Simulation summary

## non-crystalline Ga0.32Sn0.3Zn0.21Zr0.17O1.63
r²SCAN with HSE06's shift results
remark: a learned potential made the glass
refractive index at 633 nm: 2.014

## amorphous Sn53Zn22Si15In10 oxide
r²SCAN with HSE06's shift results
remark: a learned potential made the glass
refractive index at 633 nm: 1.962